At the r2SCAN+rVV10 level, the band of the O-H stretch of hydrogen-bonded OH bonded to Si (2 modes per cell) at the reacting site before the step Hf-O-H* + TiCl4 → Hf-O-TiCl3* + HCl (earlier: HfCl4 binds at O-H and loses Cl as HCl, then H2O replaces the grafted group's Cl with OH, releasing HCl (three times)) on hydroxylated (101) face of α-cristobalite SiO2 with 4.9 OH nm⁻² present as single silanols (supercell cross-section 1.6 nm²) (remark: such values missed their lab check in r2SCAN+rVV10) shows a harmonic wavenumber of the lowest mode in the band of 3330 1/cm, an ω_harm (highest mode of the band) of 3359 1/cm, a vibrational wavenumber (harmonic, probing field normal to the surface) of 3355 1/cm and a harmonic vibrational wavenumber for polarisation in the surface plane of 3336 1/cm.